electron-induced loss of a singly charged chlorine cation from gas-phase TiF3Cl leaving neutral TiF3 and 2 free electrons | B2GP-PLYP-D3(BJ)//ωB97X-D3(BJ) (remark: not checked against measurements) | thermochemical threshold energy at 0 K 16.95 eV
gaseous Hf(NEt2)2, name: bis(diethylamido)hafnium | B2GP-PLYP-D3(BJ)//ωB97X-D3(BJ) (remark: not checked against measurements) | vertical ionization energy 5.81 eV | adiabatic ionization energy (the cation is rearranged) 5.13 eV
bare Cu(111), reaction Ru(EtCp)2 → C14H17Ru* + H* (by C-H scission; Ru(EtCp)2 = bis(ethylcyclopentadienyl)ruthenium) at a full inhibitor layer of methanesulfonic acid (bound by MeSO3H → CH3SO3* + ½ H2; 5.4 per nm²), less one molecule per cell,, 1.48 nm² cell, gas at 10 Pa | transition-state theory on rev-vdW-DF2//r2SCAN+rVV10 (remark: not checked against measurements; assumes that the H is carried off; the inhibitors move aside, over an unknown barrier; the reference layer relaxed to a lower form; with estimated vibrations) | log10 of the net rate per site in s⁻¹, ignoring competing reactions (150 °C) -12.9 | log10 of the net rate per site in s⁻¹, ignoring competing reactions (250 °C) -10.6 | log10 of the net rate per site in s⁻¹, ignoring competing reactions (350 °C) -8.9
an O vacancy near the interface of amorphous HfO2 on monolayer WSe2, 5.0 Å into the amorphous HfO2 from interface 2, at a site bonded to 3 Hf | TASK (remark: one site in one model; one charge is only metastable; the same calculation in HSE06 missed its lab check) | transition level above valence band of monolayer WSe2 (+1/0) 1.86 eV
β-silicon nitride, Cr_{Si}, charge -1, spin 3/2, about Cs symmetry, nucleus: Si with 4 N at 1.70 to 1.75 Å, 3.13 Å from the atom with the most spin, mean of 2 alike | HSE06 (remark: the isotropic part lacks core polarization) | principal ²⁹Si hyperfine value (smallest in size) -9.12 MHz | principal ²⁹Si hyperfine value (middle in size) -9.35 MHz | principal ²⁹Si hyperfine value (largest in size) -11.9 MHz
gas-phase ion-pair formation e⁻ + Si(OH)(OEt)3 → Si(OEt)3⁺ + OH⁻ + e⁻ | ωB97M-V//ωB97X-D3(BJ) (remark: not checked against measurements) | thermochemical threshold energy at 0 K 9.92 eV
(001)-oriented polar orthorhombic Hf0.5Zr0.5O2 (space group Pca2_1) between short-circuited (110)-oriented tungsten electrodes, 8 cation planes thick, ordered alloy, bcc W strained to fit the film, abrupt single-domain model, polarization counted from cubic fluorite, with W in place of all the outermost cations and 1 O added for each outermost cation at its top interface, polarized away from the top interface, at the interface that the polarization points toward | r2SCAN+rVV10 (remark: not checked against measurements; the film became distorted at an interface) | areal density of contacts from the film's O to the electrode's W 8.8 per nm² | shortest length of contacts from the film's O to the electrode's W 2.01 Å | mean length of contacts from the film's O to the electrode's W 2.08 Å | areal density of contacts from the film's Zr to the electrode's W 15.1 per nm² | shortest length of contacts from the film's Zr to the electrode's W 2.84 Å | mean length of contacts from the film's Zr to the electrode's W 3.27 Å
indium–lead neutral-atom pair in isolation, sign convention: + for a positive Pb end, state: lowest found | scalar-relativistic r2SCAN | dipole moment (1.5 Å apart) 0.01 D | dipole moment (1.6 Å apart) -0.12 D | dipole moment (1.8 Å apart) -0.37 D | dipole moment (2 Å apart) -0.61 D | dipole moment (2.2 Å apart) 0.01 D | dipole moment (2.4 Å apart) -0.21 D
Al substituting for Co at the coincidence interface of Si-terminated CoSi2(111) with β-Si3N4(0001), most open Co site, solute density 1/0.49 nm⁻², coincidence cell 4:1, twist 0°, ε(Si3N4) = -1.2%, -1.2% | r²SCAN (remark: not checked against measurements; an idealized interface, with no sites tried inside the Si3N4) | segregation energy from a substitutional site in bulk CoSi2 (negative if bound) -1.18 eV
gas-phase reaction InF → In + F | CCSD(T)//PBE0-D3(BJ) (remark: not checked against measurements; spin-orbit coupling is treated only roughly) | bond dissociation enthalpy at 298 K 516.4 kJ/mol
cristobalite-like germanium diselenide (I-42d, tetragonal), Ga_{Ge} | r2SCAN+rVV10 with HSE06 band edges + a polaron self-interaction correction (remark: may be too deep; a charge may not be stable; this method missed its lab check) | transition level above valence band (0/-1) 0.42 eV | transition level below conduction band (0/-1) 1.96 eV
SiFN(CH3)2/RuSi(110) (CsCl-type, Ru/Si-terminated) | RPBE//rev-vdW-DF2 (remark: the same calculation in rev-vdW-DF2 missed its lab check) | formation energy (against CH4(g), NH3(g), SiH4(g), HF(g) and H2(g)) 0.39 eV
bare Ru(0001) vs. monoclinic ZrO2(-111) hydroxylated to 4.5 nm⁻² bridging OH, initial uptake of tricarbonyl(trimethylenemethane)ruthenium after the inhibitor acetylacetone (enol) (100 Pa; a full layer wherever it stays), precursor supplied at 10 Pa | transition-state theory on optB88-vdW//r2SCAN+rVV10 (no better than guessing on published processes) (remark: r2SCAN+rVV10 missed its lab check on sticking probabilities; first steps on ideal surfaces, not a film's selectivity; this approach missed its lab check on selectivity; uptake on Ru(0001) is rough; uptake on ZrO2 may be too low) | log10 of the uptake rate on Ru(0001) over that on ZrO2 (150 °C) 29.7 | log10 of the uptake rate on Ru(0001) over that on ZrO2 (250 °C) 23.9 | log10 of the uptake rate on Ru(0001) over that on ZrO2 (350 °C) 20.1
Al(CH3)3Cl* dissociation into Al(CH3)2Cl* and CH3* on Rh(211) | r2SCAN+rVV10//rev-vdW-DF2 (remark: this method puts whole depositions too far uphill; a pose with a barely broken bond is lower; the slab's lower magnetic state isn't used) | reaction energy (each species adsorbed separately) -1.73 eV
orthorhombic rhodium silicide (Pnma, orthorhombic), vacancies created by randomly removing Si atoms, 6.0 defects per 100 lattice sites, i.e. 12% of the Si sublattice | r2SCAN on PBEsol geometries (remark: a cell changed shape, which a film might not allow) | density of states at the Fermi level 0.35 states/(eV atom)
crystalline InAs (F-43m) containing 6.25 Ga_In impurities per hundred In sites (1.1×10²¹ cm⁻³), periodic impurities in the neutral charge state, lattice vectors from r2SCAN+rVV10 before doping | r²SCAN (remark: not checked against measurements) | mean linear lattice strain if the cell were freed -0.441 % | linear lattice strain per dopant density -3.97 Å³ | calculated change in the band gap from the dopants' lattice strain alone 0.073 eV
H-terminated Si(001)-(2×1) under +3.0% in-plane strain, reaction H* + H* → H2(g) (recombinative desorption) at the two atoms of one dimer (Si-H and Si-H), periodic surface cell, 2.51 nm² | r2SCAN+rVV10 (remark: this method missed its lab check on barriers) | activation barrier 2.67 eV | reverse barrier (from the adsorbed products) 0.53 eV
reaction CHCHCHCHCHO* + O* → CHCHCHCCHO* + OH* on the Ir(111) surface | r2SCAN+rVV10//rev-vdW-DF2 (remark: not checked against measurements) | reaction energy (each species adsorbed separately) 0.04 eV
electron-induced loss of a singly charged oxygen cation from gas-phase IrO3 leaving neutral IrO2 and 2 free electrons | PBE0-D3(BJ)//ωB97X-D3(BJ) (remark: not checked against measurements; the double hybrid and the other functionals disagree) | thermochemical threshold energy at 0 K 18.22 eV
gaseous HfF(NMe2)2, name: bis(dimethylamido)fluorohafnium | ωB97M-V//ωB97X-D3(BJ) (remark: not checked against measurements) | vertical ionization energy 6.14 eV | adiabatic ionization energy 5.96 eV | vertical electron affinity 0.31 eV | adiabatic electron affinity 0.37 eV | anion vertical detachment energy 0.48 eV
amorphous SiO2 with 4.1 OH per nm², inhibitor layer of CF3COOH (bound by CF3COOH + OH* → C2O2F3* + H2O), 1.45 nm² cell | optB88-vdW//r2SCAN+rVV10 (remark: r2SCAN+rVV10 missed its lab check on layers' densities and losses; one patch of a glass that a learned potential made; the slab has a lower form) | saturation coverage (until sites run out or further molecules gain over 0.5 eV less than the first) 3.4 molecules per nm²
InP (F-43m) with Cd on 3.7% of the In sites (7.3×10²⁰ cm⁻³), periodic array of neutral dopants, at the undoped r2SCAN+rVV10 lattice, no spin-orbit coupling | r²SCAN (remark: not checked against measurements) | Fermi level below the valence band edge (undoped host with as many holes in rigid bands) 0.196 eV | density of states at the Fermi level (undoped host with as many holes in rigid bands) 5.7e+21 per eV per cm³
Si vacancy near the SiO2/4H-SiC interface, with SiO2 on both polar faces, SiO2 on Si-face 4H-SiC(0001), interface 1, 3.2 Å deep in the 4H-SiC, site with 4 C neighbours | HSE06 (remark: one site in one model; the defect moves or rebonds away from this site; this method missed its lab check) | effective correlation energy U (charge +1) 1.14 eV | effective correlation energy U (charge 0) -0.84 eV | effective correlation energy U (charge -1) 0.67 eV
interstitial O in amorphous In-Ga-Zn-O with an In:Ga:Zn atomic ratio of 1:3:6, site where the 0 charge state forms a peroxide anion, one O coordinated to three Zn at 1.92, 1.95 and 2.24 Å, the other to two Zn at 1.98 and 2.10 Å | HISS (remark: a learned potential made the glass; not checked against measurements, and a related check on crystals missed; a single hole may be bound too weakly; one site in one model; includes a lasting rearrangement of the glass) | transition level below conduction band (0/-1) 0.81 eV | transition level below conduction band (-1/-2) 1.99 eV | transition level above valence band (0/-1) 2.96 eV | transition level above valence band (-1/-2) 1.78 eV